crystal, theory, result
tetragonal Ca2ZnN2(110)/hexagonal AlN(10-10) heterointerface, r2SCAN+rVV10 with HSE06 band edges, valence band offset of Ca2ZnN2 with respect to AlN 0.463 eV; conduction band offset of Ca2ZnN2 with respect to AlN -3.58 eV
Cmcm CaSO4(001) on P63mc AlN(10-10), r2SCAN+rVV10 with HSE06 band edges, valence band offset of CaSO4 with respect to AlN -2.33 eV; conduction band offset of CaSO4 with respect to AlN 0.247 eV
tetragonal TlInSe2(110) covered by trigonal SnSe2(0001), r2SCAN+rVV10, W_sep 0.251 J m⁻²; shortest interatomic distance across the interface 3.52 angstrom; interface dipole Δ 0.815 eV
cubic InSb(111)A/trigonal CaMg2N2(0001) heterointerface, r2SCAN+rVV10 with HSE06 band edges, valence band offset of InSb with respect to CaMg2N2 0.877 eV; conduction band offset of InSb with respect to CaMg2N2 -2.21 eV